Calculated properties

gaseous Zr(SiH3)4, name: tetrakis(silyl)zirconium by ωB97M-V without VV10//ωB97X-D3(BJ) => dipole moment 0.05 D
gaseous Si(CH3)3(N(C(CH3)(NCH3))(CH3)) by PBE0-D3(BJ) => dipole moment 2.16 D, HOMO energy -6.00 eV, computed HOMO-LUMO gap 5.69 eV, zero-point energy 638.0 kJ/mol, standard entropy at 298 K 505 J/(mol K)
gaseous BCl3(CO) by PBE0-D3(BJ) => dipole moment 2.79 D, HOMO energy -8.70 eV, computed HOMO-LUMO gap 5.95 eV, zero-point energy 41.4 kJ/mol, standard entropy at 298 K 345 J/(mol K), harmonic wavenumber of the strongest infrared band 795 cm-1
gaseous RuHCl3(CO)2 by ωB97X-D3(BJ) => dipole moment 4.62 D
gaseous AlMe, name: methylaluminium by ωB97M-V without VV10//ωB97X-D3(BJ) => dipole moment 0.41 D
gaseous ZrMe3, name: trimethylzirconium by ωB97M-V without VV10//ωB97X-D3(BJ) => dipole moment 0.95 D
gaseous Ta(SH)4, name: tetrakis(sulfanyl)tantalum by ωB97M-V without VV10//ωB97X-D3(BJ) => dipole moment 1.27 D
gaseous AlEt3(SMe2) by PBE0-D3(BJ) => dipole moment 3.90 D, HOMO energy -6.36 eV, computed HOMO-LUMO gap 5.96 eV, zero-point energy 712.4 kJ/mol, standard entropy at 298 K 553 J/(mol K), harmonic wavenumber of the strongest infrared band 3068 cm-1
gaseous ZnCl(hmds), name: (bis(trimethylsilyl)amido)chlorozinc by ωB97M-V without VV10//ωB97X-D3(BJ) => dipole moment 2.19 D
gaseous SnCl2(py), name: dichloro(pyridine)tin by ωB97M-V without VV10//ωB97X-D3(BJ) => dipole moment 7.67 D
gaseous [Sn(OEt)2]2 by PBE0-D3(BJ) => dipole moment 0.20 D, HOMO energy -6.64 eV, computed HOMO-LUMO gap 5.24 eV, zero-point energy 736.1 kJ/mol, standard entropy at 298 K 655 J/(mol K), harmonic wavenumber of the strongest infrared band 1091 cm-1
gaseous RhF5 by ωB97X-D3(BJ) => dipole moment 1.13 D
gaseous SrI2 by PBE0-D3(BJ) => dipole moment 0.04 D, HOMO energy -7.14 eV, computed HOMO-LUMO gap 4.85 eV, zero-point energy 2.0 kJ/mol, standard entropy at 298 K 339 J/(mol K), harmonic wavenumber of the strongest infrared band 214 cm-1
gaseous NbO2Cl, name: chlorodioxoniobium by ωB97M-V without VV10//ωB97X-D3(BJ) => dipole moment 4.14 D
gaseous Mo(CO)3(PMe3), name: tricarbonyl(trimethylphosphine)molybdenum by ωB97M-V without VV10//ωB97X-D3(BJ) => dipole moment 7.34 D
gaseous FeCp(OH), name: (cyclopentadienyl)(hydroxo)iron by ωB97M-V without VV10//ωB97X-D3(BJ) => dipole moment 1.65 D